Computed values

## B2 VRu(110) in Pm$\bar{3}$m, no. 221, 16.8 Å slab
r²SCAN results
work function: 4.64 eV

## Zr3MoRu2Si3 in Cm, Ta substituting for Zr (site 1 of 2), 1 in 9
WC results
remark: doubtful: it includes the strain energy of another functional's geometry
substitution energy: 0.73 eV

## Ba3SrBi2S in Immm
HSE06 results
volume: 42.5 Å³ per atom

## SrCu2O2 in I41/amd
B3LYP results
theoretical band gap: 3.75 eV
observed: optical gap = 3.3 eV (tetragonal, direct, approximate)

## ZnN$_{4}$H$_{8}$Cl$_{2}$ in C2/m, no. 12, bromine dopant on a chlorine site, substitution level 1/6
PBEsol results
substitution energy: 0.28 eV

## Ba$_{2}$H$_{3}$I in P$\bar{3}$m1, no. 164, neutral fluorine interstitial, 24-atom simulation cell
HSE06 results
theoretical gap between filled and empty levels: 1.373 eV
net spin moment of the cell: 1 μB
largest spin moment on one atom: 0.316 μB

## Ba$_{2}$AlBiO$_{6}$ in Fm$\bar{3}$m, no. 225
PBEsol results
bulk modulus: 141 GPa

## CoPd$_{2}$(100) in C2/m, no. 12, 9.7 Å slab
MACE-MPA-0 (machine-learned potential) results
surface energy: 1.74 J/m²